First-principles data

Formula  System  Method  Lattice parameter a [Å]  b-axis length [Å]  avg. NN distance rNN [Å]  Distance between the outermost atomic planes [Å]
CaMgPd  (100) surface slab, about 14 Å thick  PBEsol  4.287  8.423  2.790  13.71